Calculated properties

Compound & Case & Method & Remark & Result \\
\hline
Al$_{0.67}$Sc$_{0.33}$N:B (16.7 cat%), layered hexagonal structure with the layers fixed flat & pinned to the wurtzite polymorph's (0001) surface mesh, biaxial in-plane strain of +2%, cation disorder from a single Al$_{24}$Sc$_{16}$B$_8$N$_{48}$ SQS & r2SCAN & not checked against measurements & lattice constant a 3.285 Å; lattice constant c 4.661 Å \\
polar orthorhombic (Pca21) HfO$_2$ with La on 6.25% of the cation sites and Nb on 6.25% of the cation sites & cell and ions relaxed to zero stress, single Hf$_{28}$La$_2$Nb$_2$O$_{64}$ SQS cell & r2SCAN & not checked against measurements & lattice constant a 5.276 Å; lattice constant b 5.070 Å; lattice constant c 5.097 Å \\
wurtzite AlN co-doped with Zn (25% of cation sites) and Sn (25% of cation sites) & cell and ions relaxed to zero stress, single Al$_{24}$Zn$_{12}$Sn$_{12}$N$_{48}$ SQS cell & PBEsol & not checked against measurements & lattice constant a 3.239 Å; lattice constant c 5.233 Å \\
layered hexagonal (held flat) Al0.75Sc0.25N with Ga on 16.7% of the cation sites & clamped to the wurtzite phase's (0001) plane at +2% biaxial strain, one quasi-random Al28Sc12Ga8N48 cell & LDA & not checked against measurements & lattice constant a 3.271 Å; lattice constant c 4.401 Å \\